First-principles data

We ran r2SCAN meta-GGA on calcite-type gallium borate [R3̄c] and found that its E_ST(h⁺) is 0.70 eV and its hole polaron level above the VBM is 1.94 eV. When SiS₂F₁₂ [R3̄] is calculated with r2SCAN+rVV10, the E_ST(h⁺) is 1.92 eV, the hole polaron level above the VBM is 5.09 eV and the hole polaron hopping barrier is 1.29 eV. When Li₂Sr₃(O₂)₄ [C2/m] is calculated with r2SCAN meta-GGA, the E_ST(h⁺) is 1.38 eV and the hole polaron level above the VBM is 3.04 eV. When LuAlO3 [Pnma] is calculated with r2SCAN meta-GGA, the E_ST(h⁺) is 0.46 eV and the hole polaron level above the VBM is 1.40 eV. When CO2 [Pa-3] is calculated with r2SCAN+rVV10, the E_ST(h⁺) is 0.04 eV and the hole polaron level above the VBM is 0.55 eV. We ran r2SCAN meta-GGA on GaIrO₃ [R3̄] and found that its E_ST(h⁺) is 0.32 eV and its hole polaron level above the VBM is 0.80 eV. We ran r2SCAN meta-GGA on Sr10(O2)(PO4)6 [P-3] and found that its E_ST(h⁺) is 1.59 eV and its hole polaron level above the VBM is 3.11 eV. When Cd₄SeS₃ [Pmn2₁] is calculated with r2SCAN+rVV10 (remark: no self-trapped carrier was found), the E_ST(h⁺) is 0.00 eV. We ran r2SCAN meta-GGA on Na2Ca(O2)2 [I-42d] and found that its E_ST(h⁺) is 1.19 eV and its hole polaron level above the VBM is 2.60 eV. We ran r2SCAN meta-GGA on cubic sodium tungstate and found that its E_ST(h⁺) is 0.58 eV and its hole polaron level above the VBM is 1.48 eV. When DySbO3 [Pnma] is calculated with r2SCAN meta-GGA, the E_ST(h⁺) is 0.23 eV and the hole polaron level above the VBM is 1.01 eV. When Sr₃C₄Te [C2/m] is calculated with r2SCAN meta-GGA (remark: no self-trapped carrier was found), the E_ST(h⁺) is 0.00 eV. We ran r2SCAN meta-GGA on maleevite (BaSi₂B₂O₈) and found that its E_ST(h⁺) is 1.11 eV and its hole polaron level above the VBM is 2.65 eV. When Rb₁₃K₄CuC₁₈O₁₈N₁₈ [C2] is calculated with r2SCAN meta-GGA, the E_ST(h⁺) is 1.64 eV and the hole polaron level above the VBM is 3.34 eV. We ran r2SCAN+rVV10 on ScSbO₃ [R3̄] and found that its E_ST(h⁺) is 0.11 eV and its hole polaron level above the VBM is 0.90 eV. When MgAlBO₄ [I4̄] is calculated with r2SCAN meta-GGA, the E_ST(h⁺) is 1.10 eV, the hole polaron level above the VBM is 2.66 eV and the depth of the self-trapped hole level on O is 2.66 eV. We ran r2SCAN meta-GGA on HfGe₂O₆ [P4₂/mnm] and found that its E_ST(h⁺) is 0.28 eV and its hole polaron level above the VBM is 1.49 eV. When beryllium silicon nitride [P2₁2₁2₁] is calculated with r2SCAN meta-GGA, the E_ST(h⁺) is 0.43 eV and the hole polaron level above the VBM is 1.62 eV. When Bi₂MgO₄ [P4₂/mbc] is calculated with r2SCAN meta-GGA, the E_ST(h⁺) is 0.48 eV and the hole polaron level above the VBM is 1.66 eV. When Ca10(O2)(PO4)6 [P-3] is calculated with r2SCAN meta-GGA, the E_ST(h⁺) is 1.62 eV and the hole polaron level above the VBM is 3.21 eV. We ran r2SCAN meta-GGA on hexagonal La2O3 [P-3m1] and found that its E_ST(h⁺) is 0.50 eV and its hole polaron level above the VBM is 1.41 eV. When barium zincate [P3₁21] is calculated with r2SCAN meta-GGA, the E_ST(h⁺) is 0.28 eV and the hole polaron level above the VBM is 0.82 eV. We ran r2SCAN meta-GGA on Cs2TeBr2F4 [P-1] and found that its E_ST(h⁺) is 0.97 eV and its hole polaron level above the VBM is 2.35 eV. When cristobalite-type boron phosphate [I4̄] is calculated with r2SCAN+rVV10, the E_ST(h⁺) is 0.98 eV and the hole polaron level above the VBM is 2.50 eV.